Calculated properties

PBEsol+DMFT at 600 K with a fixed double counting, paramagnetic predicts that Zr3Fe3BeSi2 (P-62m) (double counting: fixed, bands: pbesol, kelvin: 600) has a paramagnet's gap by DMFT of 0.0 eV, a mass enhancement by DMFT of 1.96, an electronic heat capacity coefficient γ by DMFT, per formula unit of 40.1 mJ/(mol K²), a paramagnet's largest lasting local moment along one axis by DMFT of 0.82 μB and a largest instantaneous local moment along one axis by DMFT of 1.98 μB.
r2SCAN gives Pt₃Ge₇Ru₄O₂₁ (Cmc2₁, #36) (NM calculation) a volume of 10 Å³ per atom.
HSE06, with r2SCAN's spin-orbit correction gives chalcopyrite MgGeP₂ (light: 520, lifetime: 1, gap: HSE06, bands: semilocal) a calculated band gap in the cell of 2.11 eV. As measured, MgGeP2 (sphalerite, F-43m) has a band gap of 2.0 eV.
r2SCAN predicts that Ta₄B₃ (Cmcm, #63) has a volume of 12 Å³ per atom.
r2SCAN+U gives NiSc2O5 (P21/m) a largest atomic moment of 1.17 μB, a magnetisation of 0.00 T and a lead of parallel spins over the best other order of -52 meV per magnetic atom.
r2SCAN+rVV10 predicts that BiRuTaO7 (P21) has a magnetic moment of 0.0 μB per atom.
r2SCAN gives a (101̄1)-oriented surface of Sc₃Ru₄Zn₅ (P3̄m1, #164) a work function of 3.7 eV.
r2SCAN+U predicts that CaYNiF₇ (P2₁, #4) has a density of 4.26 g/cm³ and an energy above competing phases of 32 meV/atom.